DFT results

Q: What does r²SCAN on r²SCAN+rVV10 geometries give for a C atom (in C3H9Si; bonded to 3 H and Si; one of 3 alike) of the adsorbed product of the step SiMe3(NMe2) → SiMe3* + NMe2* on bare MgO(100) (coverage 0.71 per nm²) (remark: the product may have lower forms)?
A: The ground-state partial charge on C from Bader analysis is -0.81 e, the C Bader charge (core-hole state, incl. hole charge) is -1.44 e, the screening electrons gained by the adsorbate with the core hole (Bader count, which overstates charge transfer) is 0.12 and the range of initial-state C 1s core-level shifts among like atoms (max − min) is 0.05 eV.